| crystal | symmetry | system | method | remark | result | lab value |
|---|---|---|---|---|---|---|
| tetragonal AuGaS2 | I-42d | fixed AgGaS2 cell | PBEsol | - | reflectance (589 nm) 33.81 %; index of refraction at 589 nm 3.309; extinction coefficient at 589 nm 1.196; index of refraction at 193 nm 2.045; extinction coefficient at 193 nm 1.708 | - |
| hexagonal ordered TiP0.5Sb0.5 | P63/mmc | +2% [11-20] uniaxial strain, lateral dimensions fixed | r2SCAN | - | reflectance (589 nm) 42.77 %; index of refraction at 589 nm 3.324; extinction coefficient at 589 nm 2.130; index of refraction at 193 nm 1.704; extinction coefficient at 193 nm 2.394 | - |
| K2NiF4-type calcium orthogermanate | - | +1.5% equibiaxial strain in (100) | HSE06+BSE | - | reflectance (589 nm) 11.56 %; index of refraction at 589 nm 2.030 | - |
| hexagonal AgIn | P6/mmm | - | MS1 | - | reflectance (589 nm) 75.54 %; index of refraction at 589 nm 1.894; extinction coefficient at 589 nm 4.754; index of refraction at 193 nm 0.769; extinction coefficient at 193 nm 1.420 | - |
| CdZrF6 | Cmme | - | r2SCAN | - | reflectance (589 nm) 5.572 %; index of refraction at 589 nm 1.618; extinction coefficient at 589 nm 0.000; index of refraction at 193 nm 1.973 | - |
| InAl2N2As | P3m1 | - | r2SCAN | doubtful | reflectance (589 nm) 46.57 %; index of refraction at 589 nm 1.647 | - |
| hexagonal CdGa2HfO6 | P-6m2 | - | r2SCAN+rVV10 | - | reflectance (589 nm) 11.07 %; index of refraction at 589 nm 1.982; extinction coefficient at 589 nm 0.152; index of refraction at 193 nm 2.132; extinction coefficient at 193 nm 0.875 | - |
| inverse perovskite Yb3AlC | - | fixed Yb3InC cell | r2SCAN | - | reflectance (589 nm) 59.63 %; index of refraction at 589 nm 1.028; extinction coefficient at 589 nm 2.464; index of refraction at 193 nm 0.872; extinction coefficient at 193 nm 1.173 | - |
| Sr4Hf4O11 | Amm2 | on the lattice of Sr4Ti4O11 | PBEsol | - | reflectance (589 nm) 14.87 %; index of refraction at 589 nm 2.243; extinction coefficient at 589 nm 0.149; index of refraction at 193 nm 2.637; extinction coefficient at 193 nm 0.916 | - |
| orthorhombic Pd3Au3In2 | Pmmm | ε_[001] = -1%, uniaxial | PBEsol | - | reflectance (589 nm) 60.91 %; index of refraction at 589 nm 2.366; extinction coefficient at 589 nm 3.589; index of refraction at 193 nm 1.520; extinction coefficient at 193 nm 1.800 | - |
| monoclinic YWAs3 | P21/m | -1% equibiaxial strain in (001) | PBEsol | - | reflectance (589 nm) 39.93 %; index of refraction at 589 nm 2.640; extinction coefficient at 589 nm 2.081; index of refraction at 193 nm 1.558; extinction coefficient at 193 nm 1.736 | - |
| tetragonal tungsten trioxide | P4/ncc | ε_[001] = +0.75%, uniaxial | TPSSh | doubtful | reflectance (589 nm) 22.92 %; extinction coefficient at 589 nm 0.041 | - |
| trigonal NbGe7C8 | P3m1 | fixed NbSi7C8 cell | r2SCAN | - | reflectance (589 nm) 24.36 %; index of refraction at 589 nm 2.944; extinction coefficient at 589 nm 0.112; index of refraction at 193 nm 3.659; extinction coefficient at 193 nm 1.175 | - |
| orthorhombic LaLu2TaO7 | Cmcm | - | HSE06+BSE | - | reflectance (589 nm) 13.53 %; index of refraction at 589 nm 2.164 | - |
| cubic lead selenide | I-43m | - | PBEsol | doubtful: two programs disagree under PBEsol | reflectance (589 nm) 29.38 %; index of refraction at 589 nm 3.310; extinction coefficient at 589 nm 0.415 | PbSe (Fm-3m): refractive index = 4.59 (at 3000 nm, 298 K, reflection coefficient) |
| monoclinic TaPt7 | C2/m | - | r2SCAN | - | reflectance (589 nm) 67.07 %; index of refraction at 589 nm 3.334; extinction coefficient at 589 nm 4.660; index of refraction at 193 nm 1.353; extinction coefficient at 193 nm 1.781 | - |
| rhombohedral CaZnCdSeO6 | R3 | - | HSE06 | - | reflectance (589 nm) 9.660 %; index of refraction at 589 nm 1.902; extinction coefficient at 589 nm 0.000; index of refraction at 193 nm 2.035; extinction coefficient at 193 nm 0.341 | - |
| Mg2Cu2PAs | P-6m2 | - | PBEsol | - | reflectance (589 nm) 48.24 %; index of refraction at 589 nm 3.929; extinction coefficient at 589 nm 2.463; index of refraction at 193 nm 1.342; extinction coefficient at 193 nm 2.285 | - |
| hexagonal zinc telluride | P63/mmc | external pressure of 4 GPa | revTPSS | - | reflectance (589 nm) 32.80 %; index of refraction at 589 nm 3.645; extinction coefficient at 589 nm 0.346; index of refraction at 193 nm 1.501; extinction coefficient at 193 nm 2.181 | ZnTe (zincblende, F-43m) at ambient pressure: refractive index = 2.7 (300 K) |
| orthorhombic TiPdGe | Pnma | - | r2SCAN | - | reflectance (589 nm) 55.07 %; index of refraction at 589 nm 3.301; extinction coefficient at 589 nm 3.300; index of refraction at 193 nm 1.599; extinction coefficient at 193 nm 1.987 | - |
| tetragonal AgAuIn2Te4 | I-42m | - | r2SCAN | - | reflectance (589 nm) 28.61 %; index of refraction at 589 nm 3.010; extinction coefficient at 589 nm 0.887; index of refraction at 193 nm 1.300; extinction coefficient at 193 nm 2.151 | - |
| magnesium metasilicate post-perovskite | - | (001) plane strained biaxially by -3%, remaining dimensions unchanged | SCAN+rVV10 | - | reflectance (589 nm) 7.436 %; index of refraction at 589 nm 1.750; extinction coefficient at 589 nm 0.000; index of refraction at 193 nm 1.904; extinction coefficient at 193 nm 0.000 | unstrained MgSiO3 (clinoenstatite): refractive index = 1.66 (at 589 nm, single listed index) |
| tetragonal HfRhIn5 | P4/mmm | external pressure of 2 GPa | r2SCAN | - | reflectance (589 nm) 53.11 %; index of refraction at 589 nm 3.279; extinction coefficient at 589 nm 3.108; index of refraction at 193 nm 1.034; extinction coefficient at 193 nm 2.481 | - |
| InSc2AlO5 | P3m1 | - | r2SCAN+rVV10 | - | reflectance (589 nm) 10.29 %; index of refraction at 589 nm 1.185; extinction coefficient at 589 nm 0.714; index of refraction at 193 nm 2.516; extinction coefficient at 193 nm 1.254 | - |